DFT results

formula	system	method	remark	result
gaseous LuS⁻	singlet, anion of: lutetium monosulfide	ωB97X-D3(BJ)	-	zero-point energy 0.027 eV; harmonic vibrational wavenumber 434 cm⁻¹
bare Ru(0001) surface	full inhibitor layer of bis(dimethylamino)dimethylsilane (bound by SiMe2(NMe2)2 → SiC6H17N2* + ½ H2), 1.9 molecules per nm² in a 1.57 nm² surface cell	r2SCAN+rVV10	-	work function 2.97 eV
slab model of the monoclinic HfO2 (011) surface (P21/c, free-standing, 8 cation layers)	3 × (O → 2 F) per face per cell, cell area 37 Å²	one-shot HSE06 on r2SCAN+rVV10 orbitals and geometries	not checked against measurements	surface energy σ (mean of both faces, relative to the crystal and free HF and H2O at 0 K) -0.65 J m⁻²; excess energy over the bulk monoclinic (P21/c) polymorph and free HF and H2O molecules at 0 K -187.7 meV per cation; total-energy change per oxygen atom of the bare film replaced by 2 F, with uptake of HF and release of H2O (exothermic if negative) -1.752 eV; change in ionization potential relative to the bare film (from the bulk VBM, averaged over both surfaces) 3.39 eV
reaction CoCl* + H* → Co* + HCl* on Si-terminated CoSi2(111) precovered with 8.1 Cl per nm²	surface cell area 1.12 nm²	rev-vdW-DF2	this method missed its lab check on clean surfaces' barriers; the layer rearranges into a higher form than its reference, and a lower one may exist; the surface itself rearranges; only an estimate, as no saddle converged	activation energy Ea (reference: reactants adsorbed separately) 1.16 eV
the reaction N2H4* → 2 NH2* on Ir(111) precovered with 1.9 (MeCp) per nm²	1.61 nm² cell	RPBE//rev-vdW-DF2	any barrier to entering the layer is left out	transition-state energy referenced to the vapour-phase reactant 0.18 eV
second transition state in the aqueous cleavage of the Ge-H bond of Ge(GeH3)3-H (a cluster model of germanium) by OH⁻	3 further explicit waters, etchant at 1 mol/L, direct path with no adduct; at this point: H transfer	ωB97M-V/SMD//B3LYP-D4	-	partial charge on the central Ge from IAO population analysis 0.46 e; q_IAO(leaving H) -0.47 e
gas-phase dissociative ionization e⁻ + imidazole → C3H3N2⁺ (SMILES C1=CN=C[N]1) + H + 2 e⁻	-	PBE0-D3(BJ)//ωB97X-D3(BJ)	-	thermodynamic threshold (T = 0 K) 13.78 eV
nitrogen impurity at the Σ5 (310)[001] symmetric tilt boundary in fcc rhodium	interstitial, 1.09 solute atoms/nm²	PBEsol + Landauer transport	the same calculation in r2SCAN missed its lab check on pure metals' clean boundaries; may not be converged	ΔRA relative to the clean boundary 0.005 fΩ m²; specific resistance 0.548 fΩ m²; average electron reflection coefficient 56.3 %; conductance per area from the Landauer formula 1.027 ×10¹⁵ S/m²
methylated amorphous SiO2 (a model of SiOCH), with 2.8 Si-CH3 and 1.4 OH per nm², carrying the product of O-H* + Ru(tmm)(CO)3 → O-Ru(CO)3(tmm·H)*	reaction Ru(CO)3(tmm·H)* + H2 → Ru(CO)2(tmm·H)(H2)* + CO, 1.45 nm² supercell	HSE06-D3(BJ)//r2SCAN+rVV10	not checked against measurements; a lower path may exist; one patch of a glass that a learned potential made; the precursor's own reaction is doubtful; the slab may have a lower form	surface reaction barrier starting from the adsorbed state 1.51 eV; transition-state energy relative to the separated reactants 1.43 eV
the reaction Ti(NH3)Cp2* → Ti(NH3)(Cp)* + (Cp)* on N/Ti-terminated TiN(100)	-	RPBE//rev-vdW-DF2	DFT didn't follow the whole path	barrier height from the adsorbed reactant to the transition state 0.24 eV
gaseous [GaBr3]2	name: gallium tribromide dimer	B2GP-PLYP-D3(BJ)//ωB97X-D3(BJ)	not checked against measurements	adiabatic ionization energy 9.51 eV; vertical EA 0.97 eV; adiabatic electron affinity (rearranged anion) 2.41 eV; vertical detachment energy (VDE) of the structurally rearranged anion 4.69 eV
amorphous InGaZnO4 (cooled at 3 K/ps)	O atom (bonded to 1 In and 2 Ga; 3.52 Å from the defect) at interstitial H (charge +1; as a hydroxyl; nearest metals Ga at 2.3 Å, In at 2.5 Å, In at 2.8 Å, In at 3.1 Å and Zn at 3.2 Å)	r²SCAN	such values missed their lab check; a learned potential made the glass	oxygen-17 quadrupolar coupling C_Q 4.96 MHz; η (EFG) 0.60